Compound  Case  Functional  Remark  Gallium-71 quadrupolar coupling C_Q [MHz]  Electric-field-gradient (EFG) asymmetry η
low-density non-crystalline InGaZnO₄ (mass density 4.75 g/cm³)  Ga atom (bonded to 4 O; 2.94 Å from the defect) at interstitial H (charge -1; as a hydroxyl; nearest metals Zn at 2.5 Å, In at 2.8 Å, Ga at 2.9 Å, In at 2.9 Å and Ga at 3.5 Å)  r2SCAN  such values missed their lab check; a learned potential made the glass; it may ionize in a larger cell; metals trap two of the electrons, and in HSE06 such forms are almost never as stable as charge +1; includes a lasting rearrangement of the glass  -7.9  0.66